Computed values

We ran DFT-r2SCAN on Bi$_2$O$_5$P (C2/c, no. 15) and found that its energy separation between the two highest valence bands is 0.25 eV.
We ran DFT-r2SCAN on BiCrMg$_{14}$ (Amm2, no. 38) and found that its number of 3d electrons per chromium atom in filled states is 5.1, its normalized first moment of the occupied Cr 3d projected density of states about E$_F$ is -1.89 eV, its number of 6s electrons per bismuth atom in filled states is 1.9, its normalized first moment of the occupied Bi 6s projected density of states about E$_F$ is -11.50 eV, its number of 6p electrons per bismuth atom in filled states is 4.5 and its normalized first moment of the occupied Bi 6p projected density of states about E$_F$ is -3.45 eV.
When InPd$_4$Ca$_2$As$_3$ (P-4m2, no. 115) is calculated with DFT-r2SCAN, the mean Bader atomic volume of calcium is 14.1 Å3, the mean Bader atomic volume of palladium is 20.9 Å3, the mean Bader atomic volume of indium is 19.5 Å3 and the mean Bader atomic volume of arsenic is 21.4 Å3.
We ran r²SCAN+rVV10 on TcTl$_2$I$_4$Br$_2$ (C2/m, no. 12) and found that its abs(C$_Q$) for Br is 216 MHz and its highest nuclear quadrupole resonance frequency of bromine is 108 MHz.
We ran DFT-r2SCAN on AlIr$_5$Sc$_4$ (P4/mmm, no. 123) and found that its volume is 16 Å³ per atom.
When zinc selenite (ZnSeO$_3$) (Pnma, no. 62) is calculated with DFT-HSE06, the calculated direct band gap is 5.39 eV and the bandgap calculated with spin–orbit coupling (SOC) is 5.17 eV.
We ran DFT-r2SCAN on PdNiY$_3$ (C2/m, no. 12) and found that its ρλ product along the least favorable axis is 34.5 ×10⁻¹⁶ Ω m².
We ran r²SCAN+U on V$_3$PaO$_6$ (R3, no. 146) and found that its hole effective mass in the ab plane is 12 mₑ and its hole effective mass along the c axis is 4.0 mₑ.
When Cs3Cd2SnCl9 (P-3m1) is calculated with r²SCAN+rVV10 shifted to the HSE06 gap, the static refractive index n(0) is 1.90, the clamped-ion dielectric permittivity ε(∞) is 3.63, the optical constant n at 589 nm is 1.99, the long-wavelength refractive-index anisotropy is 0.007, the Δn at 589 nm is 0.008 and the direct optical absorption onset E$_{onset}$ at 1 μm⁻¹ is 3.38 eV.
When β-lithium nitride is calculated with DFT-HSE06, the calculated direct band gap is 3.33 eV and the bandgap calculated with spin–orbit coupling (SOC) is 2.27 eV. In experiments on Li3N (P6/mmm), the band gap is 2.2 eV (300 K).
When ZnTcF6 (R-3) is calculated with r²SCAN shifted to the HSE06 gap, the direct optical absorption onset E$_{onset}$ at 1 μm⁻¹ is 5.46 eV, the calculated E$_{onset}$ − E$_g$ is 1.27 eV, the direct optical absorption onset E$_{onset}$ at 10 μm⁻¹ is 6.40 eV, the direct optical absorption coefficient α at λ = 589 nm is 0.00 per μm and the η$_{max}$ of an ideal 0.5 μm thick solar cell (direct transitions only) is 0.0 %.
We ran DFT-r2SCAN on Fe$_6$VGe (P4/mmm, no. 123) and found that its V atomic magnetic moment μ(V) is -1.60 μ_B and its Ge atomic magnetic moment μ(Ge) is -0.07 μ_B.